DFT results

DFT-r2SCAN predicts that CuZnGaS₃ [Cm] has a calculated energy gap of 0.95 eV.

DFT-r2SCAN gives substitutional Cs on the Fr site in Fr₂CoF₆ [Fm3̄m] (25% Cs doping) an a-axis lattice constant of 9.040 Å, a mean dopant-site bond length (CN = 12) of 3.213 Å and a change in cell volume per atom of -1.503 %.

HSE03 gives a sheet of Nb3S4 [P-3m1] (1 layer) a calculated energy gap of 0.00 eV. As measured, bulk Nb3S4 (P63/m) has a band gap of 0 eV (a metal, no gap).

DFT-PBEsol predicts that the (112̄0) surface of rubidium calcium chloride [R3c] (thickness t = 7.5 Å) has a surface energy of 0.25 J m⁻².

DFT-PBEsol predicts that the (110) surface of Sc5PtAu4 [P4/mmm] (7.1 Å film) (remark: doubtful) has a density of states within about 0.2 eV of the Fermi energy of 0.993 states/eV per atom.

DFT-r2SCAN gives La2Pd3CuAl4 [P-4m2] an a-axis lattice constant of 4.399 Å and a cell length c of 10.09 Å.

DFT-PBEsol predicts that PtNi₂CuAl₂ [P4mm] has an average volume per atom of 12.2 Å^3/atom.

DFT-PBEsol predicts that the (001) surface of FeCo₆Ni₅ [Immm] (thickness t = 15.5 Å) has a density of states within about 0.2 eV of the Fermi energy of 1.207 states/eV per atom, a spin polarization ratio near the Fermi energy of -72.09 % and a largest atomic spin magnetic moment of 2.530 μ_B.